DFT results

When WCl6 on H-covered Ru(0001) (θ_H = 1 ML, fcc hollows) (intact molecule, surface coverage 0.99 nm^-2) is calculated with r2SCAN+rVV10, the smallest interatomic distance between non-bonded adsorbate Cl and surface Ru atoms is 3.45 Å and the largest-magnitude change in W-Cl bond length on adsorption (signed) is 0.027 Å. We ran optB88-vdW//r2SCAN+rVV10 on the reaction Mo(CO)6 → Mo(CO)5* + CO at a full inhibitor layer of pyridine (bound by pyridine → pyridine*; 0.9 per nm²) on amorphous Al2O3 with 7.2 OH per nm² (1.11 nm² cell) (remark: not checked against measurements; one patch of a glass that a learned potential made; the slab has a lower form) and found that its transition-state energy relative to the separated reactants is -0.03 eV, its E_a from the adsorbed state is 1.00 eV, its ΔE_rxn (separated reactants → adsorbed products) is -0.59 eV and its reaction energy from the separated reactants to the separated products is -0.21 eV. We ran HSE06 + Boltzmann transport with a constant mean free path on La3Ga [Pm-3m] (structure optimized with r2SCAN) (remark: the same calculation in r2SCAN missed its lab check; the lattice has imaginary phonons at 295 K in one or more functionals) and found that its apparent Hall density at T = 295 K based on the magnitude of the average R_H is 7.43 ×10²² cm⁻³ and its Hall mobility at 295 K normalized to a 1 nm mean free path is 0.751 cm2/V·s. We ran PBEsol ΔSCF on r2SCAN geometries on a La-site vacancy paired with interstitial H in rhombohedral perovskite LaAlO3 (charge -2, atom: O with 2 Al at 1.87 Å and 3 La at 2.54 to 2.66 Å, 2.7 Å from the defect) (remark: such values missed their lab check) and found that its ΔBE(O 1s) vs. defect-free bulk is -0.44 eV. We ran ωB97X-D3(BJ) on gaseous HfI(NMe2)3⁺ (doublet, cation of: tris(dimethylamido)iodohafnium) and found that its R_Hf–I is 2.677 Å, its shortest centre–ligand Hf–N bond distance is 1.982 Å, its longest Hf(center)–N(ligand) distance is 2.227 Å, its min ∠I-Hf-N is 105 °, its largest I–Hf–N bond angle is 117 ° and its N-Hf-N bond angle (min.) is 100 °. When hydrogen interstitial (H_i) in low-density amorphous InGaZnO4, density 4.75 g/cc (168-atom cell, configuration 8) is calculated with HSE06 + transition-state theory with r2SCAN prefactors (remark: a learned potential made the glass; the activation energy is too high, to judge by measurements), the log10 of the effective defect diffusivity in cm²/s at 100 °C, Fermi level at the conduction band minimum, including trapping at charge -1 is -26.4, the log10 of the effective defect diffusivity in cm²/s at 200 °C, Fermi level at the conduction band minimum, including trapping at charge -1 is -21.3, the log10 of the effective defect diffusivity in cm²/s at 300 °C, Fermi level at the conduction band minimum, including trapping at charge -1 is -17.9 and the log10 of the effective defect diffusivity in cm²/s at 400 °C, Fermi level at the conduction band minimum, including trapping at charge -1 is -15.6. When the aqueous cleavage of the Si-F bond of SiH2(SiH3)-F (a cluster model of silicon after a halogen's etch) by water (helped by HF) (3 further explicit waters, etchant at 1 mol/L, associative path) is calculated with LC-ωPBE-D3(BJ)/SMD//B3LYP-D4 (remark: this method missed its lab check; no saddle was found, so a constrained structure stands in for it), the free energy of the Si–O bond-forming transition state TS1 relative to the isolated reactants at 25 °C is 37.3 kJ/mol. When the gas-phase ligand exchange Cu(Me-amd) + AlCl3 → CuCl + Al(Me-amd)Cl2 (Me-amd: N,N'-dimethylacetamidinate) is calculated with r2SCAN-D4//ωB97X-D3(BJ) (remark: not checked against measurements), the H(products) − H(reactants) at 298 K is -136.7 kJ/mol. We ran harmonic transition-state theory on optB88-vdW//rev-vdW-DF2 on the splitting of surface-bound C2H2 into surface-bound CHC and one hydrogen adatom on the nickel/silicon-terminated (010) face of NiSi (b the shortest axis, c the longest) (remark: the same calculation in rev-vdW-DF2 missed its lab check on barriers) and found that its log10(k_1/s⁻¹), forward step, T = 200 °C is -1.5, its log10(k_1/s⁻¹), forward step, T = 300 °C is 1.1, its log10(k_1/s⁻¹), forward step, T = 400 °C is 2.9, its lg(k_rev/s⁻¹) at 300 °C, site-normalised, unit coverages is 5.7 and its log10 of the reactive sticking probability at 300 °C is 0.0. When a Zn atom (neighbours O at 1.89, 1.95 and 2.01 Å; H at 1.64 Å; nearest metal Zn at 3.06 Å; 1.64 Å from the defect) at interstitial H (charge -1; as H on metal; nearest metals Zn at 1.6 Å, Zn at 1.8 Å, Zn at 1.9 Å, Zn at 3.3 Å and Zn at 3.4 Å) in amorphous Ga-Zn-O with Ga:Zn = 1:5 is calculated with HSE06 on r2SCAN geometries (remark: such values missed their lab check; a learned potential made the glass; usually not the lowest form at this charge), the ⁶⁷Zn NMR quadrupolar coupling parameter C_Q is 16.4 MHz and the η (EFG) is 0.82. When an O atom (bonded to 2 In, 1 Ga and 1 Zn; 3.48 Å from the defect) at interstitial H (charge +1; as a hydroxyl; nearest metals Ga at 2.3 Å, Zn at 2.4 Å, Ga at 2.8 Å, In at 3.1 Å and Zn at 3.2 Å) in amorphous In-Ga-Zn oxide (In:Ga:Zn = 4:2:3) is calculated with LAK on r2SCAN geometries (remark: such values missed their lab check; a learned potential made the glass), the ¹⁷O NMR quadrupolar coupling parameter C_Q is 2.44 MHz. When a free-standing (11-20) film of 10 cation layers cut from wurtzite (P63mc) ZnO (with 2 H2O taken up on each face per 29 Å² cell) is calculated with one-shot HSE06 on r2SCAN+rVV10 orbitals and geometries (remark: not checked against measurements; sensitive to the arrangement of H), the Δ(E_vac − E_VBM) relative to the bare film (bulk VBM, mean of the two faces) is -0.57 eV. We ran PBEsol on a stack of monoclinic HfO2(010) between Mo(110) electrodes with 5.6 more O per nm² (int. 2) (remark: one small model of the interface; the same calculation in HSE06 failed its lab check on electron barriers) and found that its hole barrier Φ_h (E_F to oxide VBM) is 3.03 eV. We ran r2SCAN+rVV10 on the reaction Ru(tmm)(CO)3 → Ru(tmm)(CO)2* + CO (Ru(tmm)(CO)3 = tricarbonyl(trimethylenemethane)ruthenium) at a full inhibitor layer of butanal (bound by butanal + H* → C4H9O*; 3.0 per nm²), less one molecule per cell, on hydroxylated monoclinic ZrO2(-111) with 4.5 bridging OH nm⁻² (1.33 nm² periodic slab model) and found that its Ru–O distance between the reacting atoms in the transition state is 2.74 Å and its Ru–C distance between the reacting atoms in the transition state is 2.73 Å. We ran PBEsol ΔSCF on HSE06 geometries on an O atom (bonded to 3 Zn at 1.92 to 2.22 Å and 1 Hf at 2.17 Å; 3.3 Å from the defect's centre; 1.2 Å into the amorphous InGaZn4O7 from the interface) at an O vacancy with added 2 H (charge +2; 0.1 Å into the amorphous InGaZn4O7 from the interface) in a stack of HfO2 on InGaZn4O7 (both amorphous) (remark: atoms' shifts narrowly missed their lab check; one small model of the interface; includes a wider rearrangement of the stack) and found that its oxygen 1s binding energy minus its average over the interior of the amorphous InGaZn4O7 lacking the defect is 0.28 eV, its O 1s ΔBE (initial-state part, ref. mean BE inside a-InGaZn4O7 without the defect) is 0.29 eV and its screening contribution to the O 1s binding-energy shift with respect to the average inside the a-InGaZn4O7 without the defect is -0.01 eV. We ran harmonic transition-state theory on optB88-vdW//rev-vdW-DF2 on Cl transfer from adsorbed TiCl3 to the Si/Ti-terminated C54-TiSi2(131) surface (unit cell with a < b < c) to give TiCl2* and Cl* (remark: the same calculation in rev-vdW-DF2 missed its lab check on barriers) and found that its log10(k_1/s⁻¹), forward step, T = 200 °C is 4.2, its log10(k_1/s⁻¹), forward step, T = 300 °C is 5.6, its log10(k_1/s⁻¹), forward step, T = 400 °C is 6.6 and its lg(k_rev/s⁻¹) at 300 °C, site-normalised, unit coverages is 4.0. When bis(dimethylamino)dimethylsilane adsorbed on amorphous MoO3 with an OH density of 4.1 nm⁻², as a model of native Mo oxide (1.46 nm² periodic slab model) is calculated with r2SCAN+rVV10 (remark: an electron probably moves on adsorption; one patch of a glass that a learned potential made; the adsorbed molecule is an ion), the shortest distance from the molecule's Si to the surface's O is 3.12 Å, the maximum relative elongation of the molecule's Si–N bonds on adsorption is 3 % and the q_Bader of the adsorbed molecule is 0.70 e. When gaseous Si(O)H(OH)⁺ (doublet, cation of: hydrido(hydroxo)oxosilicon) is calculated with ωB97X-D3(BJ), the stockholder (Hirshfeld) charge on Si is 0.92 e, the Hirshfeld (stockholder) charge of the terminal O directly attached to the central Si is -0.04 e, the Hirshfeld (stockholder) charge of the terminal H directly attached to the central Si is 0.06 e, the sum of Hirshfeld atomic charges over the OH ligand is 0.06 e, the Hirshfeld spin population on the Si atom is 0.06 and the Hirshfeld spin population of the monatomic O ligand on the central Si is 0.90. We ran ωB97M-V without VV10//ωB97X-D3(BJ) on gaseous SiCl2(NH2)2 (name: diaminodichlorosilane) (remark: not checked against measurements) and found that its electronic contribution to the mean static polarizability is 10.2 Å^3. We ran rev-vdW-DF2//r2SCAN+rVV10 on the reaction O-H* + HfCpCl3 → O-HfCl3* + CpH (HfCpCl3 = trichloro(cyclopentadienyl)hafnium) on TiN(111) covered by a complete O layer continuing the N sublattice, with H on one third of the O atoms (0.93 nm² periodic slab model) (remark: r2SCAN+rVV10 missed its lab check on barriers) and found that its E_a from the adsorbed state is 1.02 eV and its transition-state energy relative to the separated reactants is 0.21 eV. We ran transition-state theory with Eckart tunneling on PW6B95-D3(BJ)//ωB97X-D3(BJ) on the gas-phase reaction Ru(C2H5)Cp(CO) + Si(CH3)(OSiH3)3 → Ru(Si(OSiH3)3)(C2H5)(CH3)Cp(CO) (second reactant: a molecular model of a methyl; surface modeled: a low-k organosilicate) (remark: not checked against measurements; another of the model's groups binds in the highest saddle, which may lie too low; part of the path wasn't followed, so the barrier may be higher) and found that its log10 of the bimolecular rate constant in cm³/(molecule·s) at 100 °C (high-pressure limit) is -26.7, its log10 of the bimolecular rate constant in cm³/(molecule·s) at 200 °C (high-pressure limit) is -24.7, its log10 of the bimolecular rate constant in cm³/(molecule·s) at 300 °C (high-pressure limit) is -23.4 and its log10 of the bimolecular rate constant in cm³/(molecule·s) at 400 °C (high-pressure limit) is -22.4. We ran PBEsol on the band of the Si-O stretch of OH bonded to Si (mixed with the motion of the slab's own bonds; the lower in wavenumber of 2 such; 5 modes per cell) on α-quartz SiO2(10-10) with 7.6 vicinal silanols per nm² (slab model with a cell area of 1.3 nm²) (remark: not checked against measurements; rough, from few k-points) and found that its IR intensity per cell summed over both in-plane directions is 1700 km/mol. We ran PBE0-D3(BJ) on the gas-phase reaction GaMe3(PH3) → GaMe3 + PH3 (remark: this method missed its lab check) and found that its BDE_298 is 33.2 kJ/mol and its reaction entropy at 298 K and 1 bar is 138 J/(mol K). We ran r2SCAN+rVV10 on the reaction Si-OH + HF → Si-F + H2O of one molecule with one Si-OH bond in SiO2 (amorphous, Si:OH = 6:1, model formula Si36O75H6) (at one typical 1.61 Å bond of the attacked SiO4 unit, leaving O attached to 1 H and 1 Si, its other bond at 124° to this one) (remark: this method missed its lab check on reaction energies; the glass is a bond-switching model) and found that its Gibbs energy of reaction Δ_rG (25 °C, by-product as a free gas, all partial pressures 1 bar) is -0.31 eV, its Gibbs energy of reaction Δ_rG (400 °C, by-product as a free gas, all partial pressures 1 bar) is -0.35 eV and its Gibbs energy of reaction Δ_rG (900 °C, by-product as a free gas, all partial pressures 1 bar) is -0.38 eV.